zinc-blende SiGe, N_{Si}, ordered alloy, lowest-energy configuration for each charge state by r2SCAN meta-GGA (remark: the same atoms are lower as another defect; not checked against measurements) -> charge-state transition level (0/1−) referenced to the VBM 0.64 eV, pressure coefficient of the (0/-1) charge transition level with respect to the valence band edge 18 meV/GPa, rate of change with pressure of E_C − E_T for the (0/-1) level -36 meV/GPa
cubic SrTiO3 (Pm-3m, No. 221), Si_{i} by HSE06 + a hydrogenic model with r2SCAN's band mass (remark: a lower state may be missing; the host's gap is unsure; this method missed its lab check) -> charge-state transition level (1+/0) referenced to the VBM 3.33 eV, charge-state transition level (1+/0) under the CBM 0.00 eV
HfZrO4 (Pc, No. 7), nearest-neighbor Al_{Zr}–V_{O} pair, ordered alloy, lowest-energy configuration for each charge state by DD-r2SCAN (remark: not checked against measurements) -> charge-state transition level (0/1−) referenced to the VBM 4.81 eV, pressure coefficient of the (0/-1) charge transition level with respect to the valence band edge 7 meV/GPa, rate of change with pressure of E_C − E_T for the (0/-1) level 7 meV/GPa
GeSi3 (P-4m2, No. 115), Zn_{Ge}, atomically ordered alloy by HSE06 hybrid DFT (remark: may be too deep; this method missed its lab check) -> charge-state transition level (0/1−) referenced to the VBM 0.25 eV, charge-state transition level (0/1−) under the CBM 0.68 eV, charge-state transition level (1−/2−) referenced to the VBM 0.61 eV, charge-state transition level (1−/2−) under the CBM 0.31 eV
O interstitial in amorphous In-Zn-O (In:Zn = 1:2), at a site where it rests at charge 0 as a peroxide ion, with O bonded to Zn at 1.97 Å, In at 2.09 Å, and O bonded to Zn at 2.06 Å, Zn at 2.12 Å, Zn at 2.18 Å by r2SCAN meta-GGA (remark: a learned potential made the glass; not checked against measurements, and a related check on crystals missed; one site in one model) -> charge-state transition level (0/2−) referenced to the VBM 0.62 eV
β-Ga2O3 (C2/m), Pt on Ga's site, in its lowest form at each charge by DD-r2SCAN (remark: not checked against measurements) -> charge-state transition level (1+/0) referenced to the VBM 4.16 eV, pressure coefficient of the (+1/0) charge transition level with respect to the valence band edge 21 meV/GPa, rate of change with pressure of E_C − E_T for the (+1/0) level 24 meV/GPa
4H-SiC (P63mc), Ta on Si's site, on the quasi-cubic site of Si, net spin 1 μB at charge 0 and 2 μB at charge -1 by HISS (remark: this method missed its lab check) -> charge-state transition level (0/1−) referenced to the VBM 3.51 eV, charge-state transition level (0/1−) under the CBM 0.17 eV
Pd on S's site in free-standing monolayer 1T-SnS2 by HSE06 hybrid DFT (remark: the same atoms are lower as another defect; such values missed their lab check) -> charge-state transition level (2+/1+) referenced to the VBM 0.48 eV, charge-state transition level (2+/1+) under the CBM 2.04 eV, (+2/+1) charge transition level relative to the vacuum level -6.96 eV
anatase TiO2 (I41/amd), Ru on Ti's site by r2SCAN with HSE06 band edges (remark: less sure for a partly filled d or f shell; the host's gap is unsure) -> charge-state transition level (4+/3+) referenced to the VBM 0.67 eV, charge-state transition level (4+/3+) under the CBM 2.96 eV, charge-state transition level (1+/0) referenced to the VBM 2.44 eV, charge-state transition level (1+/0) under the CBM 1.19 eV, charge-state transition level (0/1−) referenced to the VBM 3.00 eV, charge-state transition level (0/1−) under the CBM 0.63 eV
monoclinic HfO2 (P21/c, No. 14), V_{Hf}, spin magnetic moments of 0 and 1 μB in charge states -2 and -3, respectively, metastable in charge state -2 by HSE06 hybrid DFT (remark: one charge is never the lowest (negative U)) -> charge-state transition level (2−/3−) referenced to the VBM 1.72 eV, charge-state transition level (2−/3−) under the CBM 4.00 eV
ZrO2 (Pca21), interstitial C by r2SCAN with HSE06 band edges (remark: a lower state may be missing; the host's gap may be too narrow) -> charge-state transition level (4+/2+) referenced to the VBM 2.63 eV, charge-state transition level (4+/2+) under the CBM 2.87 eV, charge-state transition level (2+/0) referenced to the VBM 3.20 eV, charge-state transition level (2+/0) under the CBM 2.30 eV, charge-state transition level (0/1−) referenced to the VBM 3.34 eV, charge-state transition level (0/1−) under the CBM 2.16 eV
Se on Pd's site in free-standing monolayer PdSe2 (pentagonal) by r2SCAN+rVV10 with spin–orbit coupling (remark: such values missed their lab check) -> charge-state transition level (1+/0) referenced to the VBM -0.29 eV, charge-state transition level (1+/0) under the CBM 1.89 eV, (+1/0) charge transition level relative to the vacuum level -5.89 eV, charge-state transition level (0/1−) referenced to the VBM 1.96 eV, charge-state transition level (0/1−) under the CBM -0.36 eV, (0/-1) charge transition level relative to the vacuum level -3.64 eV